Calculated properties

CaAg3Ga2 intermetallic (Cmmm), -2% biaxial strain in the (001) plane | r2SCAN-L | density of states within about 0.2 eV of the Fermi level 0.330 states/eV per atom | mean in-plane stress, positive in tension -3.005 GPa
hafnium tungsten carbide (HfW2C3) (P-3m1), on the lattice of HfNb2C3 | DFT (r2SCAN) | density of states within about 0.2 eV of the Fermi level 0.470 states/eV per atom | Drude plasma energy (mean over directions) 5.373 eV | Drude plasma energy (in the basal plane) 5.424 eV | Drude plasma energy (along c) 5.271 eV | resistivity times mean free path, ρλ (mean over directions) 9.463 10⁻¹⁶ Ω m² | resistivity times mean free path, ρλ (in the basal plane) 9.184 10⁻¹⁶ Ω m²
K3ZnF6 (P-1) | hybrid DFT (HSE06) (remark: doubtful: a missing or small moment may come from starting with too little spin, or none) | density of states within about 0.2 eV of the Fermi level 0.554 states/eV per atom
SrMgScPt2 intermetallic (I-4m2) | DFT (LDA) | density of states within about 0.2 eV of the Fermi level 0.450 states/eV per atom
TiTaMnNi intermetallic (F-43m), -0.5% biaxial strain in the (001) plane | hybrid DFT (HSE06) | density of states within about 0.2 eV of the Fermi level 0.844 states/eV per atom | mean Fermi velocity 3.411 10⁵ m/s | energy relative to the unstrained cell 0.301 meV/atom | mean in-plane stress, positive in tension -0.796 GPa
Ca2AuNi2 intermetallic (Immm) | WC | density of states within about 0.2 eV of the Fermi level 0.514 states/eV per atom
Cu2Ga2S5 (P-3m1) | optB88-vdW | density of states within about 0.2 eV of the Fermi level 0.489 states/eV per atom
Ag4Pd2GaAl (P-6m2) | r2SCAN-L | density of states within about 0.2 eV of the Fermi level 0.390 states/eV per atom
NbNi5 (F-43m) | DFT (LDA) | density of states within about 0.2 eV of the Fermi level 0.744 states/eV per atom
Y6InBiO2 (Fm-3m), +1% uniaxial strain along [110] | TASK | density of states within about 0.2 eV of the Fermi level 0.849 states/eV per atom
strontium lanthanum titanium oxide (SrLaTi2O6) (I-42m) | DFT (PBEsol) | density of states within about 0.2 eV of the Fermi level 0.274 states/eV per atom
W3IrPt2 (P4/mmm), on the lattice of Nb3IrPt2 | DFT (PBEsol) (remark: doubtful: the average over energy may be far from the value at the Fermi level itself, and can even change the other way) | density of states within about 0.2 eV of the Fermi level 0.754 states/eV per atom
YMgAl intermetallic (P-62m) | HSE03+SOC | density of states within about 0.2 eV of the Fermi level 0.453 states/eV per atom
WTa2Pt intermetallic (P4/mmm) | DFT (r2SCAN) | density of states within about 0.2 eV of the Fermi level 0.757 states/eV per atom | mean Fermi velocity 3.965 10⁵ m/s
calcium copper oxide (Ca2CuO4) (I4/mmm) | hybrid DFT (HSE06) | density of states within about 0.2 eV of the Fermi level 0.085 states/eV per atom
La4PtIn3 intermetallic (Pmm2), on the lattice of La4NiIn3 | HSE12s | density of states within about 0.2 eV of the Fermi level 0.685 states/eV per atom